Simulation summary

CsSc4GeS4 in R-3m by r2SCAN -> shear modulus 44 GPa, Young's modulus 110 GPa
LaNi2SbP in P4/nmm by r2SCAN -> volume 17.9 Å³/atom
C2H6BPO3 in P3 by r2SCAN+rVV10 -> density 1.53 g/cm³, energy above competing phases 53 meV/atom, cohesive energy 4.67 eV/atom
InSi24Sb8 in P-3m1 by r2SCAN -> density 3.47 g/cm³, energy above competing phases 109 meV/atom, cohesive energy 3.99 eV/atom, states at Fermi level 0.18 per eV per atom
TiNbWPb in I4/mmm by r2SCAN -> volume 19.9 Å³/atom
MgO in P63/mmc, (10-11) surface by r2SCAN (remark: may be polar) -> surface energy 2.01 J/m2; vs observed: MgO (Fm-3m): mean surface energy = 1 J/m² (298 K, in vacuum or inert gas)
AlMoO3 in R-3, (0001) surface plane by r2SCAN+U -> surface energy 1.75 J/m2
Ho3Er3Ta4B20 in P6/mmm, (0001) surface plane by r2SCAN+rVV10 -> surface energy 3.23 J/m2
Ni8OSe15 in Cm by r2SCAN -> largest atomic moment 1.26 μB, magnetisation 0.03 T, size of the spin polarisation at Fermi level 0.00 %
Li7Zn8N8 in F-43m by r2SCAN -> energy of formation -0.32 eV/atom
Sr3TiO5 in P4/ncc, (101) surface plane by r2SCAN -> adsorption energy of whole CH4 in r2SCAN -0.23 eV
PbTi2O6 in C2/m, (10-1) surface plane by r2SCAN -> surface energy 0.84 J/m2
SnO(SO4) in C2/c by r2SCAN -> energy of formation -1.50 eV/atom
LiCrF6 in R-3 by r2SCAN+U+rVV10 -> shear modulus 24 GPa, Young's modulus 55 GPa
Mo2GeC in P6_3/mmc by r2SCAN -> density 8.74 g/cm³, energy above competing phases 274 meV/atom, cohesive energy 5.57 eV/atom, states at Fermi level 0.86 per eV per atom
YCoSi2 in Cmcm by r2SCAN -> density 5.26 g/cm³, energy above competing phases -6 meV/atom, cohesive energy 5.29 eV/atom, states at Fermi level 0.44 per eV per atom